First-principles data

* potassium tetracyanocuprate(I) (R3c): r2SCAN rigidity modulus 7.0 GPa, Young's modulus E 18.6 GPa, Poisson ratio 0.33, density ρ 2.07 g/cc, K 18.0 GPa, universal anisotropy index A^U 0.33; vs measured: density 2.03 g/cm³